First-principles data

formula, case, theory, remark, vertical optical transition energy for electron ionization at q = -2 [eV]
baddeleyite-type HfO2, "Ir at the Hf position (Ir(Hf)), net spin 0 μB at charge -1 and 1 μB at charge -2", r2SCAN, a lower electronic state was found; one charge is never the lowest (negative U); such energies were too low in their lab check, 3.83